Simulation summary

## GaNi<sub>2</sub>O<sub>4</sub> (Fd-3m, No. 227), element: Ga
r2SCAN, with a core hole results
average Ga 2p3/2 core-electron binding energy (CEBE) in the core-hole approach: 1116.04 eV
maximum Ga 2p3/2 BE difference between sites: 0.00 eV